DFT results

When an In atom occupying a Si lattice site (In_Si) in γ-pentaniobium trisilicide (1 out of 12) is calculated with r²SCAN+SOC (remark: doubtful: the average over energy may be far from the value at the Fermi level itself, and can even change the other way), the density of states within about 0.4 eV of the Fermi level is 0.548 states/eV per atom.

We ran HSE03 on a (100) film of Y2HfGa2 (about 14 Å thick (on the ordered crystal's own axes), with Al for the outermost Ga) and found that its work function is 3.3 eV.

When a Sb atom occupying a Co lattice site (Sb_Co) in L21 FeCo2Ga (1 out of 16) is calculated with BEEF-vdW, the density of states within about 0.4 eV of the Fermi level is 0.603 states/eV per atom, the spin polarisation near the Fermi level is -39.18 %, the net spin moment of the cell is 41.47 μB and the largest spin moment on one atom is 2.832 μB.

We ran r2SCAN meta-GGA on FrNbF6(11-20) [R-3] (8.1 Å slab) and found that its electron affinity is 3.8 eV.